First-principles data

An O atom (bonded to 3 In and 1 Zn at 2.09 to 2.47 Å) in amorphous indium-zinc oxide (2:1 In:Zn) (quenched structure 3, no defects) was studied in r2SCAN with semicore states (remark: such values missed their lab check; a learned potential made the glass), where its electric quadrupole coupling constant C_Q of the O-17 nucleus equals 2.02 MHz. An O atom (bonded to 3 In and 1 Zn at 1.89 to 2.37 Å) in amorphous In-Ga-Zn oxide (In:Ga:Zn = 10:1:1) (defect-free, quenched sample 7) was studied in LAK on r2SCAN geometries (remark: such values missed their lab check; a learned potential made the glass), where its electric quadrupole coupling constant C_Q of the O-17 nucleus equals 2.29 MHz. Within LAK on r2SCAN geometries, an O atom (bonded to 1 In and 2 Ga; 3.02 Å from the defect) at an O vacancy (charge 0; the missing O was bonded to 2 Ga and 1 Zn; nearest metals Ga at 1.5 Å, Ga at 1.7 Å, Zn at 2.0 Å, Zn at 3.5 Å and Ga at 3.6 Å) in amorphous In-Ga-Zn oxide (In:Ga:Zn = 1:1:2) (remark: such values missed their lab check; a learned potential made the glass) is found to have an electric quadrupole coupling constant C_Q of the O-17 nucleus of 4.78 MHz. An O atom (bonded to 1 In and 2 Ga; 3.92 Å from the defect) at an O vacancy with one H 3.6 Å away (charge -1; as H on metal; the missing O was bonded to 2 In and 1 Zn; the metals nearest to the vacant site are In at 1.6 Å, In at 2.1 Å, In at 2.2 Å, Zn at 2.6 Å and Zn at 3.1 Å) in amorphous phase of In-Ga-Zn-O with 3:1:1 cation stoichiometry was studied in LAK on r2SCAN geometries (remark: such values missed their lab check; a learned potential made the glass; it may ionize in a larger cell; metals trap two of the electrons, and in HSE06 such forms are almost never as stable as charge +1), where its electric quadrupole coupling constant C_Q of the O-17 nucleus equals 3.04 MHz. Within r²SCAN, an O atom (bonded to 1 In and 2 Ga; to 3 Ga without the defect; 1.51 Å from the defect) at an O vacancy (charge +2; the missing O was bonded to 1 In and 2 Ga; nearest metals Ga at 1.8 Å, In at 1.9 Å, Ga at 2.9 Å, Ga at 3.2 Å and In at 3.7 Å) in amorphous indium-gallium oxide (1:1 In:Ga) (remark: such values missed their lab check; a learned potential made the glass) is found to have an electric quadrupole coupling constant C_Q of the O-17 nucleus of 5.24 MHz and a η (EFG) of 0.43. An O atom (bonded to 2 In and 1 Ga; 2.39 Å from the defect) at an O vacancy (charge 0; the missing O was bonded to 3 In; nearest metals In at 1.9 Å, In at 1.9 Å, In at 2.5 Å, In at 3.0 Å and Ga at 3.4 Å) in amorphous phase of In-Ga-Zn-O with 3:2:1 cation stoichiometry was studied in LAK on r2SCAN geometries (remark: such values missed their lab check; a learned potential made the glass), where its electric quadrupole coupling constant C_Q of the O-17 nucleus equals 5.35 MHz. An O atom (bonded to 2 In and 1 Ga; 2.88 Å from the defect) at an O vacancy with one H 2.2 Å away (charge -1; as H on metal; the missing O was bonded to 2 In and 1 Ga; the metals nearest to the vacant site are In at 1.4 Å, In at 1.9 Å, Ga at 2.9 Å, Zn at 3.0 Å and Ga at 3.1 Å) in reduced-density amorphous InGaZnO$_{4}$ (ρ = 5.53 g cm⁻³) was studied in r²SCAN (remark: such values missed their lab check; a learned potential made the glass; it may ionize in a larger cell; metals trap two of the electrons, and in HSE06 such forms are almost never as stable as charge +1), where its electric quadrupole coupling constant C_Q of the O-17 nucleus equals 3.89 MHz and its η (EFG) equals 0.59. An O atom (bonded to 2 Ga and 1 Zn at 1.81 to 1.94 Å) in amorphous gallium-zinc oxide (1:1 Ga:Zn) (quenched structure 3, no defects) was studied in r2SCAN with semicore states (remark: such values missed their lab check; a learned potential made the glass), where its electric quadrupole coupling constant C_Q of the O-17 nucleus equals -4.51 MHz. An O atom (bonded to 3 In; 3.42 Å from the defect) at an O vacancy (charge 0; the missing O was bonded to 2 In and 1 Ga; nearest metals In at 1.6 Å, Ga at 1.6 Å, In at 2.3 Å, In at 3.2 Å and Ga at 3.5 Å) in amorphous indium-gallium oxide (3:1 In:Ga) was studied in r²SCAN (remark: such values missed their lab check; a learned potential made the glass), where its electric quadrupole coupling constant C_Q of the O-17 nucleus equals 6.16 MHz and its η (EFG) equals 0.14. Within HSE06 on r2SCAN geometries, an O atom (bonded to 1 In and 3 Zn; to 2 In and 2 Zn without the defect; 2.61 Å from the defect) at interstitial H (charge -1; as H on metal; nearest metals In at 1.8 Å, Zn at 2.7 Å, In at 2.8 Å, Zn at 2.9 Å and Zn at 2.9 Å) in amorphous In-Zn oxide (In:Zn = 1:5) (remark: such values missed their lab check; a learned potential made the glass; usually not the lowest form at this charge; includes a lasting rearrangement of the glass) is found to have an electric quadrupole coupling constant C_Q of the O-17 nucleus of -3.57 MHz. Within HSE06 on r2SCAN geometries, an O atom (bonded to 4 Zn; 3.26 Å from the defect) at an O vacancy holding two H (charge 0; as two H on metals; the missing O was bonded to 4 Zn; nearest metals Zn at 2.0 Å, Zn at 2.1 Å, Zn at 2.4 Å, Zn at 2.8 Å and Zn at 2.9 Å) in amorphous gallium-zinc oxide (1:5 Ga:Zn) (remark: such values missed their lab check; a learned potential made the glass; includes a lasting rearrangement of the glass) is found to have an electric quadrupole coupling constant C_Q of the O-17 nucleus of 2.09 MHz. An O atom (bonded to 3 In and 1 Ga; 2.75 Å from the defect) at interstitial H (charge +1; as a hydroxyl; nearest metals In at 2.5 Å, In at 2.6 Å, Ga at 2.6 Å, Zn at 2.7 Å and In at 2.7 Å) in amorphous phase of In-Ga-Zn-O with 2:1:3 cation stoichiometry was studied in LAK on r2SCAN geometries (remark: such values missed their lab check; a learned potential made the glass), where its electric quadrupole coupling constant C_Q of the O-17 nucleus equals 1.95 MHz. An O atom (bonded to 1 In, 1 Ga and 2 Zn; 2.51 Å from the defect) at an O vacancy holding one H (charge -1; as H on metal; the missing O was bonded to 2 In and 2 Zn; nearest metals Zn at 1.8 Å, In at 1.9 Å, In at 1.9 Å, Zn at 2.5 Å and Zn at 3.1 Å) in amorphous phase of In-Ga-Zn-O with 5:1:6 cation stoichiometry was studied in r²SCAN (remark: such values missed their lab check; a learned potential made the glass; the structure isn't a minimum in HSE06; metals trap two of the electrons, and in HSE06 such forms are almost never as stable as charge +1), where its electric quadrupole coupling constant C_Q of the O-17 nucleus equals -2.41 MHz and its η (EFG) equals 0.31. Within LAK on r2SCAN geometries, an O atom (bonded to 2 Ga and 1 Zn at 1.79 to 2.00 Å) in amorphous gallium-zinc oxide (5:1 Ga:Zn) (quenched structure 8, no defects) (remark: such values missed their lab check; a learned potential made the glass) is found to have an electric quadrupole coupling constant C_Q of the O-17 nucleus of 5.31 MHz. Within HSE06 on r2SCAN geometries, an O atom (bonded to 3 In; 2.75 Å from the defect) at an O vacancy (charge +2; the missing O was bonded to 2 In and 2 Ga; nearest metals In at 2.1 Å, Ga at 2.2 Å, In at 2.2 Å, Ga at 2.5 Å and Ga at 3.7 Å) in amorphous indium-gallium oxide (2:1 In:Ga) (remark: such values missed their lab check; a learned potential made the glass) is found to have an electric quadrupole coupling constant C_Q of the O-17 nucleus of 4.87 MHz. An O atom (bonded to 4 In; 3.26 Å from the defect) at interstitial H (charge -1; as a hydroxyl; nearest metals In at 2.5 Å, In at 2.7 Å, In at 2.9 Å, In at 2.9 Å and In at 3.1 Å) in amorphous In2O3 was studied in HSE06 on r2SCAN geometries (remark: such values missed their lab check; a learned potential made the glass; the structure isn't a minimum in HSE06; it may ionize in a larger cell; metals trap two of the electrons, and in HSE06 such forms are almost never as stable as charge +1), where its electric quadrupole coupling constant C_Q of the O-17 nucleus equals -3.34 MHz. An O atom (bonded to 4 Zn; 3.04 Å from the defect) at interstitial H (charge -1; as a hydroxyl; nearest metals Zn at 2.5 Å, Zn at 2.6 Å, Zn at 2.7 Å, Zn at 2.8 Å and Zn at 2.9 Å) in amorphous indium-zinc oxide (1:2 In:Zn) was studied in HSE06 on r2SCAN geometries (remark: such values missed their lab check; a learned potential made the glass; it may ionize in a larger cell; metals trap two of the electrons, and in HSE06 such forms are almost never as stable as charge +1; includes a lasting rearrangement of the glass), where its electric quadrupole coupling constant C_Q of the O-17 nucleus equals 2.96 MHz. Within LAK on r2SCAN geometries, an O atom (bonded to 3 In at 2.03 to 2.16 Å) in amorphous indium-zinc oxide (5:1 In:Zn) (quenched structure 7, no defects) (remark: such values missed their lab check; a learned potential made the glass) is found to have an electric quadrupole coupling constant C_Q of the O-17 nucleus of 4.71 MHz. Within r²SCAN, an O atom (bonded to 1 In and 2 Ga; 2.86 Å from the defect) at an O vacancy with one H 2.8 Å away (charge -1; as H on metal; the missing O was bonded to 3 Ga; the metals nearest to the vacant site are Ga at 1.5 Å, Ga at 1.7 Å, Ga at 2.2 Å, Ga at 3.2 Å and Ga at 3.3 Å) in amorphous indium-gallium oxide (1:5 In:Ga) (remark: such values missed their lab check; a learned potential made the glass; metals trap two of the electrons, and in HSE06 such forms are almost never as stable as charge +1) is found to have an electric quadrupole coupling constant C_Q of the O-17 nucleus of 5.27 MHz and a η (EFG) of 0.54. Within HSE06 on r2SCAN geometries, an O atom (bonded to 2 Ga and 1 Zn; 2.92 Å from the defect) at an O vacancy (charge 0; the missing O was bonded to 1 Ga and 3 Zn; nearest metals Zn at 1.4 Å, Ga at 1.6 Å, Zn at 2.4 Å, Zn at 2.6 Å and Zn at 3.3 Å) in amorphous phase of In-Ga-Zn-O with 1:3:6 cation stoichiometry (remark: such values missed their lab check; a learned potential made the glass; includes a lasting rearrangement of the glass) is found to have an electric quadrupole coupling constant C_Q of the O-17 nucleus of 5.90 MHz. An O atom (bonded to 2 Ga and 1 Zn; 3.08 Å from the defect) at interstitial H (charge +1; as a hydroxyl; nearest metals Ga at 2.3 Å, Ga at 2.6 Å, In at 2.7 Å, Zn at 3.0 Å and Ga at 3.2 Å) in amorphous phase of In-Ga-Zn-O with 1:4:1 cation stoichiometry was studied in HSE06 on r2SCAN geometries (remark: such values missed their lab check; a learned potential made the glass; the sign means little, as η is near 1), where its electric quadrupole coupling constant C_Q of the O-17 nucleus equals 4.95 MHz. An O atom (bonded to 1 In, 1 Ga and 2 Zn at 1.84 to 2.19 Å) in amorphous phase of In-Ga-Zn-O with 1:1:4 cation stoichiometry (quenched structure 5, no defects) was studied in LAK on r2SCAN geometries (remark: such values missed their lab check; a learned potential made the glass), where its electric quadrupole coupling constant C_Q of the O-17 nucleus equals 1.46 MHz. An O atom (bonded to 1 Ga and 3 Zn; 3.89 Å from the defect) at an O vacancy (charge 0; the missing O was bonded to 2 Ga and 1 Zn; nearest metals Zn at 1.5 Å, Ga at 1.9 Å, Ga at 2.4 Å, Zn at 3.2 Å and Zn at 3.4 Å) in amorphous gallium-zinc oxide (1:2 Ga:Zn) was studied in HSE06 on r2SCAN geometries (remark: such values missed their lab check; a learned potential made the glass; the sign means little, as η is near 1), where its electric quadrupole coupling constant C_Q of the O-17 nucleus equals -2.07 MHz. An O atom (bonded to 2 Ga and 1 Zn at 1.83 to 1.91 Å) in amorphous phase of In-Ga-Zn-O with 2:3:1 cation stoichiometry (quenched structure 6, no defects) was studied in LAK on r2SCAN geometries (remark: such values missed their lab check; a learned potential made the glass), where its electric quadrupole coupling constant C_Q of the O-17 nucleus equals 5.41 MHz. Within HSE06 on r2SCAN geometries, an O atom (bonded to 2 Ga and 1 Zn; 3.28 Å from the defect) at interstitial H (charge -1; as a hydroxyl; nearest metals Ga at 2.4 Å, Ga at 2.6 Å, Ga at 2.9 Å, Zn at 3.0 Å and Ga at 3.1 Å) in amorphous gallium-zinc oxide (2:1 Ga:Zn) (remark: such values missed their lab check; a learned potential made the glass; metals trap two of the electrons) is found to have an electric quadrupole coupling constant C_Q of the O-17 nucleus of 5.97 MHz. An O atom (bonded to 2 In and 2 Zn; 3.97 Å from the defect) at interstitial H (charge +1; as a hydroxyl; nearest metals In at 2.6 Å, In at 2.7 Å, In at 2.8 Å, Zn at 3.0 Å and In at 3.1 Å) in amorphous indium-zinc oxide (1:1 In:Zn) was studied in r²SCAN (remark: such values missed their lab check; a learned potential made the glass), where its electric quadrupole coupling constant C_Q of the O-17 nucleus equals 3.14 MHz and its η (EFG) equals 0.59. Within LAK on r2SCAN geometries, an O atom (bonded to 4 In at 2.02 to 2.37 Å) in amorphous In-Ga-Zn oxide (In:Ga:Zn = 2:1:1) (defect-free, quenched sample 8) (remark: such values missed their lab check; a learned potential made the glass) is found to have an electric quadrupole coupling constant C_Q of the O-17 nucleus of -2.08 MHz. Within r2SCAN with semicore states, an O atom (bonded to 1 In, 1 Ga and 1 Zn at 1.88 to 2.03 Å) in amorphous phase of In-Ga-Zn-O with 2:1:2 cation stoichiometry (quenched structure 6, no defects) (remark: such values missed their lab check; a learned potential made the glass) is found to have an electric quadrupole coupling constant C_Q of the O-17 nucleus of 6.26 MHz. An O atom (bonded to 1 In, 1 Ga and 2 Zn at 1.85 to 2.17 Å) (the higher in coupling of 2 such) in amorphous phase of In-Ga-Zn-O with 5:1:3 cation stoichiometry (quenched structure 5, no defects) was studied in r2SCAN with semicore states (remark: such values missed their lab check; a learned potential made the glass), where its electric quadrupole coupling constant C_Q of the O-17 nucleus equals -2.08 MHz. Within LAK on r2SCAN geometries, an O atom (bonded to 1 In, 1 Ga and 1 Zn; to 1 In, 1 Ga and 2 Zn without the defect; 3.20 Å from the defect) at an O vacancy with one H 3.7 Å away (charge -1; as H on metal; the missing O was bonded to 1 In, 1 Ga and 2 Zn; the metals nearest to the vacant site are Zn at 1.6 Å, In at 2.0 Å, In at 2.2 Å, Zn at 2.3 Å and Ga at 3.0 Å) in amorphous phase of In-Ga-Zn-O with 4:2:3 cation stoichiometry (remark: such values missed their lab check; a learned potential made the glass; it may ionize in a larger cell; metals trap two of the electrons, and in HSE06 such forms are almost never as stable as charge +1) is found to have an electric quadrupole coupling constant C_Q of the O-17 nucleus of 3.08 MHz. An O atom (bonded to 2 In and 1 Ga; 3.11 Å from the defect) at interstitial H (charge -1; as a hydroxyl; nearest metals Zn at 2.4 Å, In at 2.7 Å, In at 3.1 Å, Ga at 3.1 Å and Ga at 3.2 Å) in amorphous phase of In-Ga-Zn-O with 4:1:1 cation stoichiometry was studied in LAK on r2SCAN geometries (remark: such values missed their lab check; a learned potential made the glass; it may ionize in a larger cell; metals trap two of the electrons, and in HSE06 such forms are almost never as stable as charge +1; includes a lasting rearrangement of the glass), where its electric quadrupole coupling constant C_Q of the O-17 nucleus equals 4.74 MHz. An O atom (bonded to 1 In, 1 Ga and 1 Zn; 3.01 Å from the defect) at interstitial H (charge +1; as a hydroxyl; nearest metals Ga at 2.4 Å, Ga at 2.5 Å, Zn at 2.9 Å, In at 3.1 Å and Ga at 3.2 Å) in amorphous phase of In-Ga-Zn-O with 1:2:1 cation stoichiometry was studied in LAK on r2SCAN geometries (remark: such values missed their lab check; a learned potential made the glass), where its electric quadrupole coupling constant C_Q of the O-17 nucleus equals 3.62 MHz.